According to LAK with a full core hole on r2SCAN geometries, an O atom (neighbours Zn at 2.03 Å (which has 4 O), Zn at 2.08 Å (4 O), In at 2.09 Å (5 O), In at 2.17 Å (5 O); 3.36 Å from the defect) at an O vacancy (charge +2; the missing O was bonded to 3 In; nearest metals In at 2.0 Å, In at 2.3 Å, Zn at 3.3 Å, In at 3.3 Å and In at 3.6 Å) in amorphous InZnO_x (In/Zn = 2/1) (remark: such values missed their lab check; a learned potential made the glass; the structure isn't a minimum in HSE06; includes a lasting rearrangement of the glass) has an O K-edge XAS onset shift vs. the same atom in the defect-free structure of -0.29 eV and a shift in the center of gravity of the O K-edge absorption relative to the same atom without the defect of 0.41 eV.
At the r2SCAN with half a core hole level, an O atom (of a hydroxyl; neighbours Zn at 1.98 Å (which has 4 O), In at 2.17 Å (6 O), Zn at 2.19 Å (5 O); H at 1.013 Å; 1.01 Å from the defect) at interstitial H (charge +1; as a hydroxyl; nearest metals Zn at 2.4 Å, Zn at 2.5 Å, In at 2.5 Å, Ga at 2.7 Å and In at 2.7 Å) in amorphous indium gallium zinc oxide with an atomic ratio of In:Ga:Zn = 2:1:3 (remark: such values missed their lab check; a learned potential made the glass; includes a lasting rearrangement of the glass) shows an O K-edge XAS onset shift vs. the same atom in the defect-free structure of 2.35 eV and a shift in the center of gravity of the O K-edge absorption relative to the same atom without the defect of 1.84 eV.
According to r2SCAN with half a core hole, an O atom (neighbours In at 2.04 Å (which has 4 O), In at 2.07 Å (5 O), In at 2.13 Å (5 O); 2.83 Å from the defect) at an O vacancy (charge +2; the missing O was bonded to 3 In; nearest metals In at 2.3 Å, In at 2.4 Å, In at 3.3 Å, In at 3.4 Å and In at 4.0 Å) in amorphous In2O3 (remark: such values missed their lab check; a learned potential made the glass; includes a lasting rearrangement of the glass) has an O K-edge XAS onset shift vs. the same atom in the defect-free structure of 0.31 eV and a shift in the center of gravity of the O K-edge absorption relative to the same atom without the defect of -0.22 eV.
According to r2SCAN with a full core hole, an O atom (neighbours Ga at 1.83 Å (which has 4 O), Ga at 1.92 Å (4 O), Ga at 1.96 Å (3 O); 3.3 Å from the defect) at an O vacancy (charge 0; the missing O was bonded to 3 In and 1 Ga; nearest metals Ga at 1.6 Å, In at 2.1 Å, In at 2.6 Å, In at 2.6 Å and Ga at 3.6 Å) in amorphous In-Ga oxide (In:Ga = 1:1) (remark: such values missed their lab check; a learned potential made the glass) has an O K-edge XAS onset shift vs. the same atom in the defect-free structure of -0.41 eV and a shift in the center of gravity of the O K-edge absorption relative to the same atom without the defect of -0.02 eV.
According to LAK with a full core hole on r2SCAN geometries, an O atom (neighbours In at 2.09 Å (which has 5 O), In at 2.10 Å (5 O), In at 2.13 Å (5 O), In at 2.26 Å (5 O); 2.72 Å from the defect) at an O vacancy (charge 0; the missing O was bonded to 3 In and 2 Zn; nearest metals In at 1.5 Å, In at 2.3 Å, In at 2.4 Å, Zn at 2.4 Å and Zn at 2.5 Å) in amorphous indium gallium zinc oxide with an atomic ratio of In:Ga:Zn = 4:1:1 (remark: such values missed their lab check; a learned potential made the glass) has an O K-edge XAS onset shift vs. the same atom in the defect-free structure of -0.24 eV and a shift in the center of gravity of the O K-edge absorption relative to the same atom without the defect of -0.01 eV.
At the LAK with a full core hole on r2SCAN geometries level, an O atom (neighbours Ga at 1.88 Å (which has 4 O), Ga at 1.93 Å (4 O), In at 2.12 Å (6 O); 2.1 Å from the defect) at an O vacancy (charge +2; the missing O was bonded to 3 In and 1 Ga; nearest metals Ga at 2.3 Å, In at 2.3 Å, In at 2.4 Å, In at 2.7 Å and Ga at 2.9 Å) in amorphous InGaO_x (In/Ga = 1/2) (remark: such values missed their lab check; a learned potential made the glass) shows an O K-edge XAS onset shift vs. the same atom in the defect-free structure of -0.31 eV and a shift in the center of gravity of the O K-edge absorption relative to the same atom without the defect of -0.29 eV.
At the LAK with a full core hole on r2SCAN geometries level, an O atom (neighbours Zn at 1.92 Å (which has 4 O), Zn at 1.97 Å (4 O), Zn at 1.99 Å (4 O), In at 2.22 Å (6 O); 3.55 Å from the defect) at an O vacancy (charge 0; the missing O was bonded to 4 Zn; nearest metals Zn at 1.6 Å, Zn at 1.7 Å, Zn at 1.8 Å, Zn at 2.4 Å and Zn at 3.4 Å) in amorphous In-Zn oxide (In:Zn = 1:2) (remark: such values missed their lab check; a learned potential made the glass) shows an O K-edge XAS onset shift vs. the same atom in the defect-free structure of 0.02 eV and a shift in the center of gravity of the O K-edge absorption relative to the same atom without the defect of 0.08 eV.
At the r2SCAN with a full core hole level, an O atom (of a hydroxyl; neighbours Zn at 2.10 Å (which has 4 O), In at 2.21 Å (5 O), In at 2.28 Å (5 O); H at 1.007 Å; 1.01 Å from the defect) at interstitial H (charge +1; as a hydroxyl; nearest metals Ga at 2.5 Å, Zn at 2.6 Å, In at 2.7 Å, Zn at 2.8 Å and In at 3.0 Å) in amorphous indium gallium zinc oxide with an atomic ratio of In:Ga:Zn = 2:1:1 (remark: such values missed their lab check; a learned potential made the glass; includes a lasting rearrangement of the glass) shows an O K-edge XAS onset shift vs. the same atom in the defect-free structure of 1.00 eV and a shift in the center of gravity of the O K-edge absorption relative to the same atom without the defect of 1.04 eV.
At the LAK with a full core hole on r2SCAN geometries level, an O atom (of a hydroxyl; neighbours Ga at 1.90 Å (which has 4 O), Zn at 2.04 Å (4 O), Zn at 2.26 Å (5 O); H at 1.011 Å; 1.01 Å from the defect) at interstitial H (charge +1; as a hydroxyl; nearest metals Zn at 2.3 Å, Zn at 2.5 Å, Ga at 2.6 Å, Zn at 2.8 Å and Zn at 2.9 Å) in amorphous GaZnO_x (Ga/Zn = 1/2) (remark: such values missed their lab check; a learned potential made the glass) shows an O K-edge XAS onset shift vs. the same atom in the defect-free structure of 1.43 eV and a shift in the center of gravity of the O K-edge absorption relative to the same atom without the defect of 1.02 eV.
At the r2SCAN with half a core hole level, an O atom (of a hydroxyl; neighbours Ga at 1.96 Å (which has 5 O), Ga at 2.09 Å (5 O), In at 2.19 Å (6 O); H at 0.989 Å; 0.99 Å from the defect) at interstitial H (charge +1; as a hydroxyl; nearest metals Ga at 2.6 Å, Ga at 2.6 Å, In at 2.7 Å, Zn at 2.8 Å and Ga at 2.8 Å) in amorphous indium gallium zinc oxide with an atomic ratio of In:Ga:Zn = 2:3:1 (remark: such values missed their lab check; a learned potential made the glass; includes a lasting rearrangement of the glass) shows an O K-edge XAS onset shift vs. the same atom in the defect-free structure of 2.11 eV and a shift in the center of gravity of the O K-edge absorption relative to the same atom without the defect of 1.68 eV.
At the r2SCAN with a full core hole level, an O atom (neighbours Ga at 1.92 Å (which has 4 O), Zn at 1.97 Å (4 O), Zn at 1.99 Å (4 O), Zn at 2.05 Å (4 O); 2.48 Å from the defect) at an O vacancy (charge +2; the missing O was bonded to 1 In and 3 Zn; nearest metals Zn at 2.0 Å, Zn at 2.0 Å, Zn at 2.3 Å, In at 2.4 Å and In at 3.3 Å) in amorphous In-Ga-Zn oxide (In:Ga:Zn = 1:1:2) (remark: such values missed their lab check; a learned potential made the glass; includes a lasting rearrangement of the glass) shows an O K-edge XAS onset shift vs. the same atom in the defect-free structure of -0.10 eV and a shift in the center of gravity of the O K-edge absorption relative to the same atom without the defect of -0.21 eV.
At the r2SCAN with a full core hole level, an O atom (neighbours Zn at 1.88 Å (which has 3 O), In at 2.18 Å (5 O), In at 2.29 Å (6 O), In at 2.36 Å (6 O); 2.85 Å from the defect) at an O vacancy (charge +2; the missing O was bonded to 2 In and 1 Zn; nearest metals In at 2.4 Å, Zn at 2.5 Å, In at 2.6 Å, In at 3.3 Å and In at 3.6 Å) in amorphous indium gallium zinc oxide with an atomic ratio of In:Ga:Zn = 10:1:1 (remark: such values missed their lab check; a learned potential made the glass; the structure isn't a minimum in HSE06; includes a lasting rearrangement of the glass) shows an O K-edge XAS onset shift vs. the same atom in the defect-free structure of -0.66 eV and a shift in the center of gravity of the O K-edge absorption relative to the same atom without the defect of -0.13 eV.